| compound | symmetry | case | functional | remark | CQ(⁴⁵Sc) [MHz] | ηQ |
|---|---|---|---|---|---|---|
| monoclinic ZrO2 | P21/c | La on Zr's site next to Sc on Zr's site, charge -1, spin 1/2, about C1 symmetry, nucleus: Sc with 7 O at 2.03 to 2.66 Å, part of the defect, 2.04 Å from the atom with the most spin | HSE06 | not checked against measurements; this charge is never the stable one | 12.8 | 0.81 |